DFT results

Compound & Symmetry & System & Theory & Remark & Formation energy [eV] \\
\hline
NaCaCoH6 & F-43m & neutral Na vacancy, 36-atom cell, from the pure elements & SevenNet-0 (machine-learned potential) & - & 2.1 \\
AlGa$_{6}$AsSb$_{6}$ & Imm2, #44 & neutral Al self-interstitial, relative to the pure elements, supercell of 28 atoms & HSE06 & doubtful: it includes the strain energy of another functional's geometry & 2.8 \\
TaNi3 & Pm-3n & neutral Ta-on-Ni antisite, 32-atom cell, Ni-rich & PBEsol & - & 2.5 \\
InNH$_{5}$OF$_{4}$ & P-1, #2 & neutral F vacancy (site 3 of 4), relative to the pure elements, supercell of 24 atoms & r²SCAN & - & 5.6 \\
Sb$_{8}$Se$_{3}$ & C2/m, #12 & neutral Sb vacancy (site 3 of 4), Se-rich limit, 44-atom supercell & PET-OMat-S (machine-learned potential) & doubtful: it includes the strain energy of another functional's geometry & -0.1 \\
Zn$_{5}$MgS$_{5}$Te & P3m1, #156 & neutral S on the Te site, relative to the pure elements, supercell of 48 atoms & HSE06 & - & -1.2 \\
Cd8S3Se3Te2 & Pm & neutral H interstitial, 32-atom cell, from the pure elements & PET-OMAD-S (machine-learned potential) & doubtful: the cell, or its vacuum, may be too small for this result & 0.9 \\
CaYZn4 & Immm & neutral Y vacancy, 24-atom cell, from the pure elements & r2SCAN+rVV10+SOC & - & 3.4 \\
V2Al & I4/mmm & neutral V vacancy, 27-atom cell, Al-rich & vdW-DF-cx & doubtful: it includes the strain energy of another functional's geometry & 2.1 \\
Al$_{6}$NP$_{4}$As & Pm, #6 & neutral Al vacancy (site 2 of 6), relative to the pure elements, supercell of 24 atoms & HSE06 & doubtful: it includes the strain energy of another functional's geometry & 4.5 \\
Cr$_{6}$MgP$_{4}$ & P-6m2, #187 & neutral Cr vacancy (4-fold site), relative to the pure elements, supercell of 33 atoms & r²SCAN & doubtful: it relaxed to a cell whose proportions differ from the given one's by over 8% & 0.2 \\
PdCuGaO4 & Imma & neutral Ga-on-Cu antisite, 28-atom cell, from the pure elements & vdW-DF & doubtful: it includes the strain energy of another functional's geometry & -1.6 \\
MnCrV$_{4}$ & P4/mmm, #123 & neutral Cr on the vanadium site (next to 4 Cr, 1 Mn and 9 V), relative to the pure elements, supercell of 24 atoms & HSE06 & doubtful: it includes the strain energy of another functional's geometry & 1.1 \\
CdZn7O8 & Pmm2 & neutral Zn vacancy (site 4 of 4), 32-atom cell, from the pure elements & MACE-MPA-0 (machine-learned potential) & - & 4.8 \\
In$_{6}$La$_{5}$Sr & Immm, #71 & neutral Sr on the La site (site 2 of 3), relative to the pure elements, supercell of 24 atoms & PET-OMat-S (machine-learned potential) & - & 0.3 \\
Sc$_{5}$Se$_{4}$ & I4/m, #87 & neutral Sc vacancy (5-fold site), Sc-rich limit, 27-atom supercell & TM & doubtful: it includes the strain energy of another functional's geometry & 1.1 \\